* CdMgI2 (space group #194): DFT (PBEsol) (remark: doubtful: two programs disagree under PBEsol) atomic volume 40.4 Å³/atom
* CuRb3I2 (space group #71), (001) biaxial strain, ε = +0.5%: r2SCAN meta-GGA atomic volume 49.1 Å³/atom
* Nb2Ta2Zr3HfGe4 (space group #5): r2SCAN meta-GGA crystallographic density Dx 9.636 g/cc, average nearest-neighbour interatomic distance 2.769 Å, unit-cell parameter a 5.464 Å, lattice parameter b 14.90 Å, c lattice constant 5.464 Å, β (conventional cell) 90.92 °
* LaYFe2Ge2Si4 (space group Amm2): HSE06 hybrid DFT frequency of the lowest Γ-point optical mode (negative values denote imaginary frequencies) 97.90 cm^-1